{"compound": "Fe2 Mn1 Ni3 Pd3", "space_group": "R32", "method": "MACE-MPA-0 (machine-learned potential)", "bulk modulus [GPa]": 152}
{"compound": "Cu2 Mg8 Ni5 Pd1", "space_group": "P2/m", "method": "MACE-MPA-0 (machine-learned potential)", "bulk modulus [GPa]": 80}
{"compound": "Cr3 Pt5", "space_group": "Cmmm", "method": "DFT-PBEsol", "remark": "doubtful", "bulk modulus [GPa]": 241}
{"compound": "As2 Fe1 Nb6", "space_group": "P-62m", "method": "SevenNet-0 (machine-learned potential)", "bulk modulus [GPa]": 174}
{"compound": "Ti6In6PN2", "space_group": "C2/m", "method": "PET-OMAD-S (machine-learned potential)", "bulk modulus [GPa]": 101}
{"compound": "Au6Ag5In", "space_group": "Immm", "method": "PET-MAD-S 1.6 (machine-learned potential)", "bulk modulus [GPa]": 102}
{"compound": "Y2Ag2MgGa2", "space_group": "C2/m", "method": "DFT (r2SCAN)", "bulk modulus [GPa]": 72}
{"compound": "S1 Te3 Zn4", "space_group": "I-42m", "method": "DFT-PBEsol", "bulk modulus [GPa]": 57}
{"compound": "La2 Sc1 Te6 Y3", "space_group": "C2/m", "method": "PET-MAD-S 1.6 (machine-learned potential)", "bulk modulus [GPa]": 60}
{"compound": "Al4 As4 In1 P1", "space_group": "Cm", "method": "PET-OMAD-S+D3(BJ) (machine-learned potential)", "bulk modulus [GPa]": 72}
{"compound": "Ca1 Cs2 S2 Se2 Zn2", "space_group": "C2/m", "method": "hybrid DFT (HSE06)", "bulk modulus [GPa]": 26}
{"compound": "Ge1 Mg2 O8 Si2", "space_group": "C2/m", "method": "MACE-MPA-0 (machine-learned potential)", "bulk modulus [GPa]": 116}